Q: What does r2SCAN-D4/SMD//B3LYP-D4 give for the aqueous oxidation of the Ge-Sn bond of GeF3-SnH3 (a cluster model of GeSn) by H2O2 (3 further explicit waters, etchant at 1 mol/L, multistep oxidation) (remark: this method missed its lab check; the vibrations don't confirm a saddle)?
A: The Gibbs energy of activation Δ‡G for TS1 measured from the isolated reactants (formation of the Sn-O bond, 25 °C) is 37.3 kJ mol⁻¹.

Task: estimate the PBE0-D3(BJ)/SMD//B3LYP-D4 result for the aqueous oxidation of the Si-H bond of SiF3-H by HO2⁻ (3 further explicit waters, etchant at 1 mol/L, multistep oxidation) (remark: this method missed its lab check; no saddle was found, so a constrained structure stands in for it; in ωB97M-V/SMD it lies below a neighboring minimum, so is no barrier from that side).
Answer: Gibbs energy of activation Δ‡G for TS1 measured from the isolated reactants (formation of the Si-O bond, 25 °C) 17.9 kJ mol⁻¹

Task: estimate the PBE0-D3(BJ)/SMD//B3LYP-D4 result for the aqueous cleavage of the Si-O bond of SiF3-OSiH3 (a cluster model of SiO2) by NH2O⁻ (3 further explicit waters, etchant at 1 mol/L, associative path) (remark: this method missed its lab check; no saddle was found, so a constrained structure stands in for it; in ωB97M-V/SMD it lies below a neighboring minimum, so is no barrier from that side).
Answer: activation free energy ΔG‡ from the isolated reactants to TS1 at 25 °C (H transfer with formation of the Si-N bond) 35.9 kJ mol⁻¹

Task: estimate the DLPNO-CCSD(T)/CBS//B3LYP-D4 plus ωB97M-V/SMD solvation result for Si-Si scission by HF(aq) (Si model cluster: Si(SiH3)2F-SiH3) (plus 3 explicit H2O, etchant conc. 1 M, proceeding associatively) (remark: this method missed its lab check; in ωB97M-V/SMD it lies below a neighboring minimum, so is no barrier from that side).
Answer: activation free energy ΔG‡ from the isolated reactants to TS1 at 25 °C (H transfer with formation of the Si-F bond) 50.8 kJ mol⁻¹